| Crystal | Space group | Theory | Atomic volume [Å3/atom] |
|---|---|---|---|
| KBiSeTe | R3m | r2SCAN+D4 | 33.3 |